Calculated properties

| Compound | Symmetry | Theory | Formation energy [eV per atom] |
|---|---|---|---|
| HoRh2Si2 | No. 139 | r2SCAN | -1.2 |
| RbNp2Br11 | Ibam | r²SCAN+U | -1.3 |